Computed values

Formula  Space group  Case  Theory  Result
Ni2Sn2Sb  No. 11  -  r²SCAN  cell parameter a 5.168 Å; b-axis length 4.003 Å; c-axis lattice parameter 9.140 Å; mass per unit volume 8.409 g cm⁻³; mean NN distance 2.604 Å; β (conventional cell) 95.56 °
diiron boride  No. 140  Cu substituting for Fe, on 1 of 16 sublattice sites  PBEsol  cell parameter a 4.991 Å; c-axis lattice parameter 4.166 Å; average distance from the dopant site to its 15 nearest neighbors 2.472 Å; relative variation of the volume per atom 0.487 %
Ag3VTe4  No. 31  -  r²SCAN  cell parameter a 8.733 Å; b-axis length 7.617 Å; c-axis lattice parameter 7.398 Å
RbCaVCl6  No. 149  -  r²SCAN  cell parameter a 6.725 Å; c-axis lattice parameter 7.134 Å
CuGa3P2Se2  No. 115  Si substituting for P, doped with 12.5% silicon  r²SCAN  cell parameter a 3.890 Å; c-axis lattice parameter 11.18 Å; average distance from the dopant site to its 4 nearest neighbors 2.356 Å; relative variation of the volume per atom 0.639 %
Al4Zr2C5  No. 166  Pt substituting for Al (site 2 of 2), doped with 25% platinum  r²SCAN  cell parameter a 3.349 Å; c-axis lattice parameter 41.41 Å; average distance from the dopant site to its 4 nearest neighbors 2.090 Å; relative variation of the volume per atom 1.338 %
HfZrC  No. 156  O substituting for C, on 1 of 9 sublattice sites  r²SCAN  cell parameter a 3.298 Å; c-axis lattice parameter 5.343 Å; average distance from the dopant site to its 6 nearest neighbors 2.303 Å; relative variation of the volume per atom -1.046 %
LaZrPd2Sb2  No. 164  -  r²SCAN  cell parameter a 4.586 Å; c-axis lattice parameter 7.468 Å; mass per unit volume 8.382 g cm⁻³; mean NN distance 2.840 Å; shortest interatomic distance 2.712 Å